Simulation summary

Rb3WO3F3 in R3 | HSE06 | unit-cell parameter a 6.507 Å | c lattice constant 15.95 Å
In2Au in #225 | PBEsol | unit-cell parameter a 6.538 Å [experiment: a = 6.51 Å (CaF2 type)]
ferroelectric NbLiO3 | r2SCAN | unit-cell parameter a 5.132 Å | c lattice constant 13.88 Å [experiment: a = 5.147, c = 13.856 Å (298 K, stoichiometric composition, X-ray diffraction)]
ZnCdMgSe3 in #44 | PBEsol | unit-cell parameter a 4.148 Å | lattice parameter b 4.155 Å | c lattice constant 17.76 Å | density ρ 4.762 g/cm3 | ⟨dNN⟩ 2.523 Å | mean Se–neighbor distance (4 nearest neighbors) 2.551 Å
CdZn3S2Se2 in R3m | r2SCAN | unit-cell parameter a 3.988 Å | c lattice constant 39.28 Å
V4GaSi in P4/mmm | r2SCAN | unit-cell parameter a 3.127 Å | c lattice constant 8.154 Å | density ρ 6.281 g/cm3 | ⟨dNN⟩ 2.568 Å | mean Si–neighbor distance (14 nearest neighbors) 2.744 Å
M'-TaYO4 in #13, N substitutional on O (3-fold site), 12.5% N-doped | r2SCAN | unit-cell parameter a 5.143 Å | lattice parameter b 5.505 Å | c lattice constant 5.330 Å | ⟨dNN⟩ at the dopant site 1.951 Å | relative variation of the volume per atom 1.654 %
Pt2Ge in #139, Al substitutional on Ge, on 1 of 8 sublattice sites | r2SCAN | unit-cell parameter a 3.985 Å | c lattice constant 6.245 Å | ⟨dNN⟩ (dopant site, 8-fold coordination) 2.527 Å | relative variation of the volume per atom -0.493 %
FeAlGe in P4/nmm | r2SCAN | unit-cell parameter a 3.940 Å | c lattice constant 5.445 Å | density ρ 6.108 g/cm3 | ⟨dNN⟩ 2.438 Å | shortest interatomic contact 2.424 Å
LaPd4Sn2 in I4/mcm | r2SCAN | unit-cell parameter a 8.038 Å | c lattice constant 8.670 Å | density ρ 9.510 g/cm3 | ⟨dNN⟩ 2.755 Å | shortest interatomic contact 2.685 Å
ZnCo2Y in #160 | r2SCAN | unit-cell parameter a 4.029 Å | c lattice constant 14.64 Å
WSrO4 in #141 | HSE06 | unit-cell parameter a 7.719 Å | c lattice constant 6.903 Å | density ρ 5.418 g/cm3 | ⟨dNN⟩ 1.905 Å | mean W–neighbor distance (4 nearest neighbors) 1.779 Å [experiment: WSrO4 (scheelite, I41/a): density = 6.35 g/cm³ (calculated from X-ray cell)]
Pb5SnSe6 in P-3m1 | r2SCAN | unit-cell parameter a 4.350 Å | c lattice constant 21.34 Å
MoTa2 in #164, Nb substitutional on Ta (next to 6 Mo and 2 Ta), on 1 of 24 sublattice sites | r2SCAN | unit-cell parameter a 4.619 Å | c lattice constant 5.555 Å | ⟨dNN⟩ (dopant site, 8-fold coordination) 2.813 Å | relative variation of the volume per atom -0.007 %
WBaN3 in #12, O substitutional on N (next to 1 N), on 1 of 18 sublattice sites | r2SCAN | unit-cell parameter a 13.49 Å | lattice parameter b 3.881 Å | c lattice constant 6.581 Å | ⟨dNN⟩ at the dopant site 1.427 Å | relative variation of the volume per atom -1.568 %
SnCo in #194 | r2SCAN | unit-cell parameter a 3.855 Å | c lattice constant 5.191 Å | density ρ 8.831 g/cm3 | ⟨dNN⟩ 2.576 Å | shortest interatomic contact 2.576 Å
Al4Ga2P3As3 in #6, Sn substitutional on As (site 3 of 3), on 1 of 6 sublattice sites | r2SCAN | unit-cell parameter a 6.824 Å | lattice parameter b 3.956 Å | c lattice constant 9.812 Å | ⟨dNN⟩ (dopant site, 4-fold coordination) 2.583 Å | relative variation of the volume per atom 2.252 %
GaTi2C MAX phase in #194, Co substitutional on Ga, on 1 of 8 sublattice sites | PBEsol | unit-cell parameter a 3.032 Å | c lattice constant 13.23 Å | ⟨dNN⟩ (dopant site, 12-fold coordination) 2.881 Å | relative variation of the volume per atom -1.332 %
Ga7P2As5 in #119, Sb substitutional on As (site 3 of 3), on 1 of 10 sublattice sites | r2SCAN | unit-cell parameter a 3.988 Å | c lattice constant 39.45 Å | ⟨dNN⟩ (dopant site, 4-fold coordination) 2.578 Å | relative variation of the volume per atom 1.807 %
TiLiP2O7 in #4, Si substitutional on P (site 2 of 2), on 1 of 8 sublattice sites | r2SCAN | unit-cell parameter a 4.898 Å | lattice parameter b 8.159 Å | c lattice constant 7.028 Å | ⟨dNN⟩ (dopant site, 4-fold coordination) 1.627 Å | relative variation of the volume per atom -0.876 %
In2CuAu3Sn3 in P3m1 | r2SCAN | unit-cell parameter a 4.611 Å | c lattice constant 11.18 Å
ZrTiNi2Ge2 in R3m, Nb substituting for Zr, 1 in 4 | r2SCAN | unit-cell parameter a 4.043 Å | c lattice constant 19.86 Å | ⟨dNN⟩ (dopant site, 4-fold coordination) 2.453 Å | relative variation of the volume per atom -1.085 %
Pd4SrSi in #51 | r2SCAN | unit-cell parameter a 7.895 Å | lattice parameter b 3.823 Å | c lattice constant 7.159 Å
Fe2LiKCs4F12 in #166 | r2SCAN | unit-cell parameter a 6.336 Å | c lattice constant 30.88 Å